First-principles data

Within DD-PBE0 on HSE06 geometries, a Cl dopant on an As site (Cl_As) in cubic GaAs (charge +1, spin 1/2, about C3v symmetry, nucleus: As with 4 Ga at 2.44 to 2.46 Å, 2.46 Å from the atom with the most spin, mean of 3 alike) (remark: this charge is never the stable one) is found to have a quadrupole coupling eQVzz/h of ⁷⁵As of -11.8 MHz and a net spin on the atom (in its Voronoi cell) of 0.054 electrons.